Calculated properties

A Zn atom (bonded to 4 O; 3.85 Å from the defect) at an O vacancy holding one H (charge -1; as H on metal; the missing O was bonded to 2 In and 2 Zn; nearest metals In at 2.0 Å, Zn at 2.0 Å, In at 2.5 Å, Zn at 2.8 Å and Ga at 3.6 Å) in non-crystalline InGaZnO4 was studied in LAK on r2SCAN geometries (remark: such values missed their lab check; a learned potential made the glass; it may ionize in a larger cell; metals trap two of the electrons, and in HSE06 such forms are almost never as stable as charge +1), where its ⁶⁷Zn NMR quadrupolar coupling parameter C_Q equals 30.6 MHz. A Zn atom (bonded to 4 O at 1.96 to 2.05 Å) (the lower in coupling of 2 such) in In-Ga-Zn oxide (amorphous, 1:1:4 metal atomic ratio) (defect-free, quenched sample 4) was studied in LAK on r2SCAN geometries (remark: such values missed their lab check; a learned potential made the glass), where its ⁶⁷Zn NMR quadrupolar coupling parameter C_Q equals 18.0 MHz. A Zn atom (bonded to 4 O; 3.27 Å from the defect) at interstitial H (charge -1; as a hydroxyl; nearest metals In at 2.3 Å, Zn at 2.4 Å, Zn at 2.6 Å, In at 2.7 Å and Zn at 2.7 Å) in amorphous In-Zn-O with In:Zn = 1:3 was studied in LAK on r2SCAN geometries (remark: such values missed their lab check; a learned potential made the glass; it may ionize in a larger cell; metals trap two of the electrons, and in HSE06 such forms are almost never as stable as charge +1), where its ⁶⁷Zn NMR quadrupolar coupling parameter C_Q equals -14.6 MHz.